Crystal, System, Theory, Remark, ⁶⁷Zn quadrupole coupling constant (C_Q) [MHz]
a-InGaZnO (In:Ga:Zn = 1:3:6), "Zn atom (bonded to 4 O; 2.72 Å from the defect) at interstitial H (charge +1; as a hydroxyl; nearest metals Ga at 2.4 Å, Ga at 2.5 Å, Zn at 2.6 Å, Zn at 2.7 Å and Ga at 2.9 Å)", HSE06 on r2SCAN geometries, such values missed their lab check; a learned potential made the glass, -14.8